Calculated properties

Q: What does PBEsol on HSE06 geometries give for a Si vacancy (charge 0; 4.6 Å into the Si from the interface; nearest its centre are Si at 0.6 Å, Si at 2.0 Å and Si at 2.3 Å) in a stack of HfO2 on Si(001) (remark: atoms' shifts narrowly missed their lab check; one small model of the interface; atoms move off their sites; the defect has rebonded away from its first site)?
A: The initial-state Si 2p binding-energy shift caused by the defect (one atom 3.5 Å from the defect's centre, the higher in value of 2 sorts there) is 0.43 eV, the initial-state Si 2p binding-energy shift caused by the defect (mean over 3 atoms 3.7 Å from the defect's centre) is -0.04 eV, the initial-state Si 2p binding-energy shift caused by the defect (mean over 2 atoms 3.8 Å from the defect's centre, the lower in value of 2 sorts there) is -0.08 eV, the initial-state Si 2p binding-energy shift caused by the defect (one atom 3.8 Å from the defect's centre, the higher in value of 2 sorts there) is 0.61 eV, the initial-state Si 2p binding-energy shift caused by the defect (one atom 3.9 Å from the defect's centre) is 0.04 eV and the initial-state Si 2p binding-energy shift caused by the defect (one atom 4.0 Å from the defect's centre, the 3rd highest in value of 3 sorts there) is -0.17 eV.

Q: What does r2SCAN with HSE06 band edges give for interstitial Mn in alpha-Si3N4 (P31c) (remark: a lower state may be missing; a further charge may be stable; a charge may not be stable; the carriers may be the host's own)?
A: The lowest stable charge is -4 e.